Calculated properties

1. Ba2AsI (space group R-3m): DD-RSH-CAM with spin-orbit coupling calculated excess of the least direct gap over the band gap by DD-RSH-CAM 0.00 eV
2. SrBe4O5 (space group C2): DD-RSH-CAM with spin-orbit coupling calculated excess of the least direct gap over the band gap by DD-RSH-CAM 0.10 eV
3. BaLu2O4 (space group Cmcm): DD-RSH-CAM with spin-orbit coupling calculated excess of the least direct gap over the band gap by DD-RSH-CAM 0.00 eV
4. NaBaP (space group P-62m): DD-RSH-CAM with spin-orbit coupling calculated excess of the least direct gap over the band gap by DD-RSH-CAM 0.00 eV
5. Cl3PbTl (space group Cmcm, No. 63): DD-RSH-CAM with spin-orbit coupling calculated excess of the least direct gap over the band gap by DD-RSH-CAM 0.19 eV
6. LuSeBr (space group Pmmn): DD-RSH-CAM with spin-orbit coupling calculated excess of the least direct gap over the band gap by DD-RSH-CAM 0.00 eV
7. C2Ca (space group I4/mmm, No. 139): DD-RSH-CAM calculated excess of the least direct gap over the band gap by DD-RSH-CAM 1.13 eV
8. AsCa3Cl3 (space group Pm-3m, No. 221): DD-RSH-CAM with spin-orbit coupling calculated excess of the least direct gap over the band gap by DD-RSH-CAM 0.00 eV
9. Li4P2Sr (space group R-3m, No. 166): DD-RSH-CAM with spin-orbit coupling calculated excess of the least direct gap over the band gap by DD-RSH-CAM 0.82 eV
10. CsI5Tl4 (space group P4/mmm, No. 123): DD-RSH-CAM with spin-orbit coupling calculated excess of the least direct gap over the band gap by DD-RSH-CAM 0.41 eV
11. Mg2P2Pb (space group P-3m1, No. 164): DD-RSH-CAM with spin-orbit coupling calculated excess of the least direct gap over the band gap by DD-RSH-CAM 0.00 eV
12. Cu2Se4SiZn (space group Pmn21, No. 31): DD-RSH-CAM with spin-orbit coupling calculated excess of the least direct gap over the band gap by DD-RSH-CAM 0.00 eV
13. Rb2AgC3 (space group R3m): DD-RSH-CAM with spin-orbit coupling calculated excess of the least direct gap over the band gap by DD-RSH-CAM 0.07 eV
14. AuLaSSe (space group Pbcm, No. 57): DD-RSH-CAM with spin-orbit coupling calculated excess of the least direct gap over the band gap by DD-RSH-CAM 0.12 eV
15. Cs2F6GeXe (space group I4/mmm, No. 139): DD-RSH-CAM with spin-orbit coupling calculated excess of the least direct gap over the band gap by DD-RSH-CAM 0.02 eV
16. BiFTe (space group P63mc, No. 186): DD-RSH-CAM with spin-orbit coupling calculated excess of the least direct gap over the band gap by DD-RSH-CAM 0.29 eV